DFT results

Q: What does GGA-PBEsol give for rhombohedral ordered Ga$_{0.2}$In$_{0.8}$As$_{0.6}$Sb$_{0.4}$ (R3m, #160)?
A: The formation energy is -0.14 eV per atom.

Q: What does GGA-PBEsol give for orthorhombic Al$_{3}$Cu$_{2}$NiY$_{2}$Zr (Amm2, #38)?
A: The formation energy is -0.51 eV per atom.

Task: estimate the optB86b-vdW result for tetragonal Pt$_{4}$Ti$_{3}$ (I4/mmm, #139) (remark: doubtful: it includes the strain energy of another functional's geometry).
Answer: formation energy -0.83 eV per atom

Q: What does OFR2 give for rhombohedral C$_{3}$GaNb$_{2}$Ti (R3m, #160) (remark: doubtful: it includes the strain energy of another functional's geometry)?
A: The formation energy is -0.17 eV per atom.

Task: estimate the r2SCAN+SOC result for Li2RaPbSe4 (I-42m).
Answer: formation energy -1.21 eV per atom

Task: estimate the LDA result for trigonal ordered Ga$_{1.5}$Al$_{0.5}$NSb (P3m1, #156).
Answer: formation energy -0.43 eV per atom

Task: estimate the TM result for orthorhombic Si$_{2}$WZr$_{3}$ (Fmm2, #42).
Answer: formation energy -0.72 eV per atom

Task: estimate the PET-MAD-S 1.6 (machine-learned potential) result for Na2Li2CaP2 (R-3m).
Answer: formation energy -0.83 eV per atom

Task: estimate the rVV10 result for monoclinic Pt$_{2}$S$_{2}$Se$_{4}$Sn (C2/m, #12).
Answer: formation energy -0.42 eV per atom

Q: What does r²SCAN give for monoclinic Ag$_{2}$NaO$_{6}$Pd$_{3}$ (P2/m, #10)?
A: The formation energy is -0.59 eV per atom.

Task: estimate the PET-OMat-S (machine-learned potential) result for half-Heusler BiRhTi.
Answer: formation energy -0.48 eV per atom

Q: What does PET-OMat-S (machine-learned potential) give for tetragonal MnNb$_{4}$ (I4/m, #87)?
A: The formation energy is 0.01 eV per atom.

Q: What does RPA@r2SCAN give for rhombohedral FLi$_{4}$N (R$\bar{3}$m, #166)?
A: The formation energy is -1.25 eV per atom.

Task: estimate the r²SCAN result for orthorhombic HfN$_{3}$RuV (Imm2, #44) (remark: doubtful: a missing or small moment may come from starting with too little spin, or none).
Answer: formation energy -0.92 eV per atom

Q: What does HSE give for GaIn4N5 (Imm2)?
A: The formation energy is -0.01 eV per atom.

Q: What does LDA give for orthorhombic La$_{2}$Ni$_{8}$PtSi (Immm, #71) (remark: doubtful: it includes the strain energy of another functional's geometry)?
A: The formation energy is -0.50 eV per atom.